{"formula": "Rb2BrF6", "sg": "C2/m, no. 12", "xc": "r2SCAN", "electron effective mass mn* (density of states) [m0]": 29, "NC (300 K) [cm⁻³]": 3.9e+21, "separation between the lowest conduction band and the next one of the same spin [eV]": 1.95, "density of states effective mass of holes [m0]": 28, "effective density of states at the valence band edge at 300 K [cm⁻³]": 3.8e+21, "energy offset ΔE to the next same-spin valence band [eV]": 0.91}
{"formula": "AgCd2TeO6", "sg": "P1, no. 1", "xc": "r2SCAN", "⟨V_Bader⟩(Ag) [Å³]": 15.5, "⟨V_Bader⟩(Cd) [Å³]": 14.9, "⟨V_Bader⟩(Te) [Å³]": 8.7, "⟨V_Bader⟩(O) [Å³]": 12.8}
{"formula": "FeBrF3", "sg": "P2_1, no. 4", "xc": "r2SCAN+U+rVV10", "largest on-site spin moment (sphere-integrated) [μ_B]": 3.83, "E(best non-AM order) − E(best AM order) [meV per magnetic atom]": -3.7}
{"formula": "ZnPdGaO4", "sg": "C2/m, no. 12", "xc": "r2SCAN", "largest on-site spin moment (sphere-integrated) [μ_B]": 0.54, "E(best non-AM order) − E(best AM order) [meV per magnetic atom]": -26}
{"formula": "Ni3GeSe2S2", "sg": "C2", "xc": "r2SCAN", "antiferromagnetic transition temperature [K]": 232, "TMF [K]": 360, "paramagnetic Curie temperature θp [K]": 181, "total magnon bandwidth W_mag [meV]": 265, "maximum magnon propagation speed [km s⁻¹]": 33, "minimum spin-wave velocity [km s⁻¹]": 25}
{"formula": "Ca2MgPd2", "sg": "P4/mbm", "xc": "r2SCAN", "ΔEf [eV/atom]": -0.59}
{"formula": "AuTc(PO4)2", "sg": "P-1, no. 2", "xc": "r2SCAN", "effective hole mass 9° away from the [101] direction [m0]": 0.71, "effective hole mass at 16 degrees from the direction perpendicular to the a–c plane [m0]": 2.1, "effective hole mass 22° away from the [10−1] direction [m0]": 5.0}
{"formula": "RaSnF4", "sg": "P4/nmm", "xc": "r2SCAN+rVV10 shifted to the HSE06 gap", "energy at which direct absorption first reaches 1 per micrometre [eV]": 4.51, "computed absorption onset relative to the band gap [eV]": 0.05, "energy at which direct absorption first reaches 10 per micrometre [eV]": 4.53, "direct-transition absorption coefficient α(589 nm) [per μm]": 0.00, "ideal PCE at 0.5 μm absorber thickness (direct transitions only) [%]": 0.0}